Compound & Space group & Method & Result \\
\hline
Au3Hg4 & I4/mmm & DFT-PBEsol & N(E) within ~0.2 eV of E_F 0.335 states/eV per atom \\
Sc4InC2Pb & P-6m2 & hybrid DFT (HSE06) & N(E) within ~0.2 eV of E_F 0.240 states/eV per atom; Voigt–Reuss–Hill shear modulus 66.10 GPa; E_VRH 160.9 GPa; elastic constant C11 198.9 GPa; elastic constant C12 65.97 GPa; elastic constant C13 30.77 GPa \\